DFT results

amorphous In-Ga oxide (In:Ga = 1:1), O atom (bonded to 3 Ga; 3.42 Å from the defect) at an O vacancy holding two H (charge +2; as one H on metal and a hydroxyl; the missing O was bonded to 1 In and 2 Ga; nearest metals Ga at 1.6 Å, In at 2.1 Å, Ga at 2.7 Å, Ga at 3.0 Å and In at 3.2 Å)
functional: HSE06 on r2SCAN geometries
remark: such values missed their lab check; a learned potential made the glass
¹⁷O QCC (C_Q): 5.57 MHz

polar orthorhombic ZrO₂ (space group Pca2_1) with 6.25% of the cations replaced by La and 6.25% by Ta, stress-free, one Zr₂₈La₂Ta₂O₆₄ SQS, homogeneous ferroelectric reversal along the tetragonal-mediated path
functional: DFT (LDA)
remark: the same calculation in r2SCAN+rVV10 missed its lab check; probably an upper bound; real films switch at far lower fields
homogeneous-switching coercive field from the path's steepest slope, forward: 8.0 MV/cm
intrinsic Ec from the steepest slope of the path (backward): 9.0 MV/cm

wurtzite ZnO, stress-free, uniform polarization reversal through the layered hexagonal structure
functional: DFT (LDA)
remark: the same calculation in r2SCAN+rVV10 missed its lab check; real films switch at far lower fields
homogeneous-switching coercive field from the path's steepest slope, forward: 20.6 MV/cm
intrinsic Ec from the steepest slope of the path (backward): 20.6 MV/cm

the gas-phase dissociative ionization e⁻ + P(NMe2) → P + NMe2⁺ + 2 e⁻
functional: B2GP-PLYP-D3(BJ)//ωB97X-D3(BJ)
remark: not checked against measurements; a ground state's spin is unsure; the ion is taken intact, though it has a lower isomer
thermochemical onset at 0 K: 11.59 eV

the gas-phase dissociative ionization e⁻ + IrMe(CO)4 → IrMe(CO)3⁺ + CO + 2 e⁻
functional: ωB97M-V//ωB97X-D3(BJ)
remark: not checked against measurements; far from the other functionals
thermochemical onset at 0 K: 9.07 eV

a-TiO₂ with an OH site density of 4.1 sites/nm², reaction HfCp(OMe)3 → Hf(C5H5)(OMe)2* + OMe* (HfCp(OMe)3 = (cyclopentadienyl)trimethoxohafnium), 1.46 nm² surface unit cell
functional: rev-vdW-DF2//r2SCAN+rVV10
remark: r2SCAN+rVV10 missed its lab check on barriers; one patch of a glass that a learned potential made; the saddle may be that of another motion
surface reaction barrier starting from the adsorbed state: 0.55 eV
ETS relative to the separated reactants: -1.31 eV

α-cristobalite SiO2(101) with 4.9 single silanols per nm², N atom (in C16H36MgN4; bonded to 2 C and Mg; one of 2 alike) of reacted bis(N,N'-diisopropylacetamidinato)magnesium (turned into C16H36MgN4 (with H2 from the slab, on O)), coverage 0.61 per nm²
functional: HSE06 ΔSCF on r2SCAN+rVV10 geometries
remark: not checked against measurements; other products may be lower
core-level N 1s binding-energy shift (relative to N bonded to 2 C and Mg in gaseous Mg(iPr-amd)2): 1.55 eV

missing O atom near the interface of amorphous SiO₂ with amorphous InGaZnO₄, atomistic model 2, 0.5 Å into the amorphous SiO2 from interface 2, total charge +2, reaction: H in the O vacancy + H on a nearby anion → the vacancy + H2
functional: HISS + transition-state theory with a kT/h prefactor
remark: one path at one site in one model; the reactants have a lower arrangement; not checked against measurements
log₁₀ of the forward reaction rate (s⁻¹) including zero-point energy at 125 °C: 10.4
log₁₀ of the forward reaction rate (s⁻¹) including zero-point energy at 400 °C: 11.6